Calculated properties

- Rh(EtCp)(chd) adsorbed on Rh(211), chd: 1,3-cyclohexadiene: optB88-vdW//rev-vdW-DF2 (remark: the same calculation in rev-vdW-DF2 missed its lab check on binding energies) harmonic free energy of adsorption at 10 Pa and 200 °C -2.23 eV, harmonic free energy of adsorption at 10 Pa and 300 °C -1.93 eV, harmonic free energy of adsorption at 10 Pa and 400 °C -1.63 eV